Compound; Symmetry; Theory; Remark; Result; experimental value
Al1 Ba2 O16 Sr6 V3; P-1, No. 2; r²SCAN+U; the magnetic order is undecided; "largest atomic moment 0.79 μB; magnetisation 0.06 T; lead of parallel spins over the best other order 0.0 meV per magnetic atom"; -
S1 Sn1; Pnma, No. 62; HSE06+D3; -; theoretical band gap 0.93 eV; band gap 1.1 eV (herzenbergite, indirect)
NbIn32Sn16Te15; P-4; r²SCAN+rVV10; -; "largest atomic moment 2.47 μB; magnetisation 0.00 T; lead of parallel spins over the best other order -8 meV per magnetic atom"; -
Al1 La1 Mn1 O6 Sr1; P4/nmm, No. 129; r²SCAN+rVV10; -; "density 6.19 g/cm³; energy above competing phases -7 meV/atom; cohesive energy 6.25 eV/atom"; -